First-principles data

[DFT-PBEsol] Cu2Y3 (space group Cmmm, no. 65): V/N = 23.1 A^3/atom
[PET-OMat-S (machine-learned potential)] Mn2DyGe2 (space group I4/mmm, no. 139): V/N = 16.8 A^3/atom
[DFT (r2SCAN)] Ta4Pt5Zn (space group P4/mmm): V/N = 15.8 A^3/atom
[DFT-PBEsol] IrCu (space group Fddd): V/N = 12.8 A^3/atom
[SevenNet-l3i5 (machine-learned potential)] Ni3CaSr5Si9 (space group Amm2, no. 38): V/N = 21.6 A^3/atom
[MEAM (force field)] NiCo10Fe (space group Pmm2, no. 25): V/N = 11.1 A^3/atom
[DFT (r2SCAN)] Ba4SbTe2Cl (space group I4/mmm): V/N = 42.6 A^3/atom
[SevenNet-l3i5 (machine-learned potential)] Rh3CuNi4 (space group Cmmm): V/N = 12.3 A^3/atom
[DFT-PBEsol] HgAgAu5Pd2 (space group Cm, no. 8): V/N = 16.7 A^3/atom
[r2SCAN+D3(BJ)-ATM] PdLa2O2 (space group I4/mmm, no. 139): V/N = 20.4 A^3/atom
[rVV10] Zr2NbSe6 (space group C2/m): V/N = 25.4 A^3/atom
[PET-OMat-S (machine-learned potential)] Ru2MnAs (space group Fm-3m, no. 225): V/N = 13.8 A^3/atom
[DFT-PBEsol] Ba2IrCu (space group R3m): V/N = 33.4 A^3/atom
[DFT-PBEsol] GaAl3Cu4Te8 (space group C2, no. 5): V/N = 26.9 A^3/atom
[PET-OMAD-S (machine-learned potential)] InCuRhZr (space group F-43m, no. 216): V/N = 16.4 A^3/atom
[DFT-PBEsol] Ru3Nb2Y (space group P4/mmm, no. 123): V/N = 16.7 A^3/atom
[MACE-MPA-0 (machine-learned potential)] CrMo (space group Pm-3m, no. 221): V/N = 13.7 A^3/atom
[PET-OMat-S (machine-learned potential)] In5AlZr12N6 (space group P-62m, no. 189): V/N = 17.5 A^3/atom
[hybrid DFT (HSE06)] wolframite-type scandium tantalate (space group P2/c, no. 13): V/N = 11.6 A^3/atom
[DFT (r2SCAN)] Zn2HgMgTeSe3 (space group Cm, no. 8): V/N = 26.6 A^3/atom
[PET-OMat-S (machine-learned potential)] Cu4RhTi (space group F-43m, no. 216): V/N = 12.9 A^3/atom
[DFT (r2SCAN)] Ni3Ru5 (space group P-6m2, no. 187): V/N = 12.5 A^3/atom
[DFT (r2SCAN)] ZrRb2Sb2 (space group Ibam, no. 72): V/N = 44.0 A^3/atom
[SevenNet-l3i5 (machine-learned potential)] AuPdCs2O4 (space group Amm2, no. 38): V/N = 24.9 A^3/atom